Computed values

Calculations on CaScCo$_{4}$Si$_{4}$ [P4/mmm, No. 123] with DFT-r2SCAN yield a density of 5.12 g/cm³, an energy above competing phases of 7 meV/atom, a cohesive energy of 5.00 eV/atom and a states at Fermi level of 0.42 per eV per atom.
With DFT-r2SCAN, we obtain for LuTh$_{2}$Si$_{6}$ [P6/mmm, No. 191] a density of 7.55 g/cm³, an energy above competing phases of 54 meV/atom, a cohesive energy of 5.47 eV/atom and a states at Fermi level of 0.43 per eV per atom.
Calculations on LiMgCl3 [R-3] with r²SCAN+rVV10 yield a density of 2.32 g/cm³, an energy above competing phases of 9 meV/atom and a cohesive energy of 3.65 eV/atom.
With DFT-r2SCAN, we obtain for LiPd$_{2}$Sb [Fm$\bar{3}$m, No. 225] a density of 8.97 g/cm³, an energy above competing phases of -24 meV/atom, a cohesive energy of 3.69 eV/atom and a states at Fermi level of 0.38 per eV per atom.
Calculations on V2OsBe3 [P63/mmc] with DFT-r2SCAN yield a density of 7.98 g/cm³, a cohesive energy of 5.04 eV/atom and a states at Fermi level of 0.72 per eV per atom.
With DFT-r2SCAN, we obtain for Pd$_{2}$CuAl$_{3}$ [P$\bar{3}$m1, No. 164] a density of 7.17 g/cm³, an energy above competing phases of 16 meV/atom, a cohesive energy of 4.50 eV/atom and a states at Fermi level of 0.21 per eV per atom.
Calculations on CsSbTe$_{2}$ [R$\bar{3}$m, No. 166] with DFT-PBE yield a density of 5.22 g/cm³, an energy above competing phases of 15 meV/atom and a cohesive energy of 2.59 eV/atom.
Calculations on ZnNi(CN)$_{4}$ [I$\bar{4}$m2, No. 119] with DFT-r2SCAN yield a density of 2.17 g/cm³, an energy above competing phases of 260 meV/atom and a cohesive energy of 5.39 eV/atom.
Calculations on orthorhombic LaScO$_{3}$ with DFT-r2SCAN yield a density of 5.78 g/cm³, an energy above competing phases of -63 meV/atom and a cohesive energy of 7.13 eV/atom. In experiments on it, the density is 5.786 g/cm³ (perovskite, from unit-cell volume).
With DFT-r2SCAN, we obtain for BaLa2S4 [I-42d] a density of 5.01 g/cm³, an energy above competing phases of 21 meV/atom and a cohesive energy of 5.59 eV/atom. Experimentally, BaLa2S4 (Th3P4 type, I-43d) has a density of 5.09 g/cm³ (X-ray density).
Calculations on CaRe$_{2}$O$_{8}$ [P$\bar{3}$m1, No. 164] with DFT-r2SCAN yield a density of 4.37 g/cm³, an energy above competing phases of 17 meV/atom and a cohesive energy of 5.79 eV/atom. As measured, CaRe2O8 (phase not stated) has a density of 4.94 g/cm³.
Calculations on Li$_{2}$MgSnSe$_{4}$ [Pmn2$_{1}$, No. 31] with r²SCAN+rVV10 yield a density of 3.87 g/cm³, an energy above competing phases of -8 meV/atom and a cohesive energy of 3.50 eV/atom. In experiments on Li2MgSnSe4 (orthorhombic), the density is 3.867 g/cm³ (calculated from X-ray cell).
Calculations on SrCaPb$_{4}$Sn$_{2}$ [P4/mmm, No. 123] with DFT-r2SCAN yield a density of 8.38 g/cm³, an energy above competing phases of 35 meV/atom, a cohesive energy of 3.11 eV/atom and a states at Fermi level of 0.25 per eV per atom.
Calculations on K$_{3}$BN$_{2}$ [Pnnm, No. 58] with r²SCAN+rVV10 yield a density of 2.35 g/cm³, an energy above competing phases of 18 meV/atom and a cohesive energy of 3.69 eV/atom.
Calculations on LiNbCl$_{6}$ [R$\bar{3}$, No. 148] with r²SCAN+rVV10 yield a density of 2.83 g/cm³, an energy above competing phases of 21 meV/atom and a cohesive energy of 3.73 eV/atom.
With DFT-r2SCAN, we obtain for K$_{2}$Th$_{2}$P$_{3}$F [P$\bar{6}$m2, No. 187] a density of 4.97 g/cm³, an energy above competing phases of 82 meV/atom and a cohesive energy of 4.74 eV/atom.